crystal, space group, functional, magnetic moment [μ_B/atom]
CaZrO3, R3c, r²SCAN, 0.00
PtGe2Te2I2Br2, P-3m1, rev-vdW-DF2, 0.00
HgZn2Ge3I12, Pm, r²SCAN, 0.00
MgSnO3, R3c, r2SCAN+rVV10, 0.00